When RhPt3Zn4 (P4/mmm) is calculated with HSEsol (remark: without LO-TO splitting), the highest-frequency Γ mode without LO–TO splitting is 240 cm^-1.